First-principles data

HSE06 predicts that an O vacancy near the interface of amorphous Al2O3 on amorphous In3GaZn2O8 (5.2 Å into the amorphous Al2O3 from interface 2, at a site bonded to 3 Al) (remark: one site in one model; one charge is only metastable; the defect moves or rebonds away from this site; a lower structure may be missing; this method missed its lab check; includes rebonding) has a Franck–Condon (vertical) transition level from charge +1 to +2, above Ev of a-In3GaZn2O8 of 1.23 eV and a mass-weighted distortion ΔQ (+2/+1) of 13.9 amu^½ Å.